InBiSe3 (R3m) | r²SCAN | mass density 6.57 g/cm^3 | formation energy with respect to competing phases 14 meV per atom | atomization energy per atom 3.00 eV per atom
Y4Sb3Se (Cmmm) | r2SCAN+rVV10 | mass density 5.90 g/cm^3 | formation energy with respect to competing phases 5 meV per atom | atomization energy per atom 5.14 eV per atom | density of states at the Fermi energy 0.23 per eV per atom
Sn4IrLi (I4/mcm) | r2SCAN+rVV10 | mass density 9.09 g/cm^3 | formation energy with respect to competing phases -35 meV per atom | atomization energy per atom 4.16 eV per atom | density of states at the Fermi energy 0.20 per eV per atom
Mn7Ba24SiO40 (I-4m2) | HSE06 | mass density 5.83 g/cm^3 | formation energy with respect to competing phases 35 meV per atom
Sc5Se6 (C2/m), spin-unpolarized | r²SCAN | mass density 4.82 g/cm^3 | atomization energy per atom 5.13 eV per atom | density of states at the Fermi energy 0.38 per eV per atom
Cr3MnGa2 (P4mm) | r²SCAN | mass density 6.96 g/cm^3 | formation energy with respect to competing phases 40 meV per atom | atomization energy per atom 3.32 eV per atom | density of states at the Fermi energy 0.54 per eV per atom
Ge5Te6 (C2/m) | r²SCAN | mass density 6.08 g/cm^3 | formation energy with respect to competing phases 71 meV per atom | atomization energy per atom 2.99 eV per atom | density of states at the Fermi energy 0.48 per eV per atom
FeVAs2 (Pbcn), spin-unpolarized | r²SCAN | mass density 7.52 g/cm^3 | atomization energy per atom 3.99 eV per atom | density of states at the Fermi energy 1.088 per eV per atom
NbTaN (P4/nmm) | r²SCAN | mass density 12.18 g/cm^3 | formation energy with respect to competing phases 227 meV per atom | atomization energy per atom 7.18 eV per atom | density of states at the Fermi energy 0.51 per eV per atom
Nb4Tl4O13 (Pmma) | r²SCAN | mass density 7.74 g/cm^3 | formation energy with respect to competing phases -1 meV per atom | atomization energy per atom 5.63 eV per atom
rock-salt LaN (Fm-3m) | r2SCAN+rVV10 | mass density 6.86 g/cm^3 | atomization energy per atom 6.10 eV per atom [measured: density = 6.85 g/cm³, cohesive energy = 289 kcal/mol (six-coordinate structure)]
HgCaO2 (R-3m) | r2SCAN+rVV10 | mass density 6.68 g/cm^3 | formation energy with respect to competing phases -90 meV per atom | atomization energy per atom 4.12 eV per atom
CaLi4P2 (R-3m) | r²SCAN | mass density 1.86 g/cm^3 | formation energy with respect to competing phases 5 meV per atom | atomization energy per atom 3.14 eV per atom
Ni4YGe2 (P42/mnm) | r²SCAN | mass density 7.99 g/cm^3 | formation energy with respect to competing phases 28 meV per atom | atomization energy per atom 4.87 eV per atom | density of states at the Fermi energy 0.82 per eV per atom
Ba2RbSb5 (Cmc21) | r2SCAN+rVV10 | mass density 5.33 g/cm^3 | formation energy with respect to competing phases 12 meV per atom | atomization energy per atom 3.21 eV per atom
Nd3Se2I5 (Pnma) | r2SCAN+rVV10 | mass density 6.06 g/cm^3 | formation energy with respect to competing phases 30 meV per atom
Pd4Co2As3 (Amm2) | r²SCAN | mass density 10.06 g/cm^3 | formation energy with respect to competing phases 49 meV per atom | atomization energy per atom 4.09 eV per atom | density of states at the Fermi energy 0.32 per eV per atom
ErZr3Ir2 (Fd-3m) | r²SCAN | mass density 10.79 g/cm^3 | formation energy with respect to competing phases 157 meV per atom | density of states at the Fermi energy 1.01 per eV per atom
In2Rh3Tb (P-3m1) | r²SCAN | mass density 11.04 g/cm^3 | formation energy with respect to competing phases -2 meV per atom | density of states at the Fermi energy 0.51 per eV per atom
ZnCd4Te5 (R3m) | r²SCAN | mass density 5.66 g/cm^3 | formation energy with respect to competing phases 14 meV per atom | atomization energy per atom 2.26 eV per atom
NbTl2CsS4 (I-42m) | r2SCAN+rVV10 | mass density 5.19 g/cm^3 | formation energy with respect to competing phases 19 meV per atom | atomization energy per atom 4.07 eV per atom
HgCdTeS (R3m) | r2SCAN+rVV10 | mass density 6.60 g/cm^3 | formation energy with respect to competing phases 85 meV per atom | atomization energy per atom 2.30 eV per atom
GdNi2 (Fd-3m) | r²SCAN | mass density 10.00 g/cm^3 | formation energy with respect to competing phases -3 meV per atom | atomization energy per atom 4.78 eV per atom | density of states at the Fermi energy 0.38 per eV per atom
GaNd2Te (R-3m) | r²SCAN | mass density 6.61 g/cm^3 | formation energy with respect to competing phases 77 meV per atom | density of states at the Fermi energy 0.51 per eV per atom
Nd8P4S3 (C2/m) | r2SCAN+rVV10 | mass density 5.84 g/cm^3 | formation energy with respect to competing phases 23 meV per atom | density of states at the Fermi energy 0.41 per eV per atom
Tm5Rh4Si10 (P4/mbm) | r²SCAN | mass density 7.80 g/cm^3 | formation energy with respect to competing phases 33 meV per atom | density of states at the Fermi energy 0.37 per eV per atom
Sn6PdSr2 (Cmce) | PBEsol | mass density 6.64 g/cm^3 | formation energy with respect to competing phases 22 meV per atom | density of states at the Fermi energy 0.33 per eV per atom
AlAg2BO4 (I-4) | r²SCAN | mass density 6.07 g/cm^3 | formation energy with respect to competing phases 71 meV per atom | atomization energy per atom 5.22 eV per atom
Tb4TeS3 (P63/mmc) | r²SCAN | mass density 7.72 g/cm^3 | formation energy with respect to competing phases 0 meV per atom | density of states at the Fermi energy 0.32 per eV per atom
ScLi3O3 (R-3) | r2SCAN+rVV10 | mass density 2.84 g/cm^3 | formation energy with respect to competing phases 51 meV per atom | atomization energy per atom 5.20 eV per atom
Zr5BN4 (I4/m) | r²SCAN | mass density 6.93 g/cm^3 | formation energy with respect to competing phases 20 meV per atom | atomization energy per atom 7.10 eV per atom | density of states at the Fermi energy 0.26 per eV per atom
Cu2YTe3 (C2/m) | r2SCAN+rVV10 | mass density 6.18 g/cm^3 | formation energy with respect to competing phases 59 meV per atom | atomization energy per atom 4.04 eV per atom | density of states at the Fermi energy 0.42 per eV per atom